First-principles data

r²SCAN gives tetragonal La<sub>2</sub>Sc<sub>2</sub>Pt<sub>2</sub>O [#139] a formation energy of -1.74 eV atom⁻¹.
r²SCAN gives monoclinic Ba<sub>6</sub>SrIn<sub>2</sub> [#12] a formation energy of -0.26 eV atom⁻¹.